| Compound | Symmetry | Case | Method | Remark | Result |
|---|---|---|---|---|---|
| sandwich of non-crystalline HfO₂ between tungsten (110) slabs enriched in oxygen by 6.2 atoms per nm² | - | W atom (bonded to 3 O at 2.06 to 2.26 Å and 5 W at 2.69 to 3.20 Å; bonded to the added O; in the electrode's outer plane) at interstitial O (1.4 Å outside the electrode's outer plane) in a stack | r2SCAN ΔSCF | atoms' shifts narrowly missed their lab check; one small model of the interface; the stack has a lower, rebuilt form | ΔBE (W 4f, same atom, with defect minus without) 0.37 eV |
| ordered Hf₀.₅Zr₀.₅O₂ | Pc, monoclinic | Al–W defect pair (Al_Zr–W_Hf), polar orthorhombic phase, Hf and Zr in alternate (001) planes, charge +1, atom: W with 7 O at 1.85 to 2.24 Å, part of the defect | HSE06 ΔSCF on r2SCAN geometries | such values missed their lab check, which had only other elements | W 4f binding energy minus that of tungsten substituting for hafnium in charge state +2 -0.32 eV |
| bixbyite In2O3 | Ia-3 | W on In's site next to Zn on In's site, charge +2, on the In site with 6 O at 2.13 to 2.23 Å, atom: W with 6 O at 1.83 to 2.14 Å, part of the defect | HSE06 ΔSCF on r2SCAN geometries | such values missed their lab check, which had only other elements | W 4f binding energy minus that of tungsten substituting for indium in charge state +3 -0.54 eV |